We ran optB88-vdW on a neutral vacant Y site (next to 2 Se and 4 Si) in Y2SiSe (P4/mmm, tetragonal) (32-atom cell, μi = μi(pure element)) (remark: doubtful: it includes the strain energy of another functional's geometry) and found that its E_f is 4.8 eV.
We ran PBEsol on a neutral vacant Al site (site 2 of 2) in In4GaAl2As7 (R3m, rhombohedral) (simulation box of 42 atoms) (remark: doubtful) and found that its total spin magnetic moment of the cell is 0.183 μ_B and its highest spin moment of any atom is 0.018 μ_B.
We ran PET-OMAD-S (machine-learned potential) on a neutral vacant Nb site (site 3 of 5) in Nb14ZnSn (P4/mmm, tetragonal) (32-atom cell, μi = μi(pure element)) and found that its E_f is 1.7 eV.
We ran LDA on a sheet of HfPtSe3Te (Cm) (1 layer) and found that its DOS within ~0.2 eV of EF is 0.254 states/eV per atom.
When the (100) surface of NbWMo (C2/m) (7.8 Å film) is calculated with r2SCAN, the γ_surf is 3.3 J m⁻².
We ran optB88-vdW on Pb at the As position (5-fold site) in LaIrPdAs2 (P4/nmm, tetragonal) (1 in every 16 substituted) (remark: doubtful: it includes the strain energy of another functional's geometry) and found that its ΔE_sub is 1.3 eV.
We ran LDA on Zn substituting for Ga (site 2 of 2) in In4Ga3Sb7 (I-4m2) (1 in 6) (remark: doubtful: it includes the strain energy of another functional's geometry) and found that its ΔE_sub is 0.4 eV.
We ran HSE06 on the (11-20) face of Pb3Sn2Se4Te (R3m, rhombohedral) (film thickness 6.5 Å) and found that its IP is 4.7 eV.